Computed values

We ran r2SCAN+rVV10 on CuGeAsS [Pmn21] and found that its formation energy per atom is -0.3 eV atom⁻¹.
When CoTa2O6 [P42/mnm] is calculated with r²SCAN, the formation energy per atom is -2.7 eV atom⁻¹.
When MoCd8Zn7Si16P32 [I-4] is calculated with r²SCAN, the formation energy per atom is -0.3 eV atom⁻¹.
We ran HSE on LaScTa2(PO4)4(SO4)2 [P1] and found that its formation energy per atom is -2.5 eV atom⁻¹.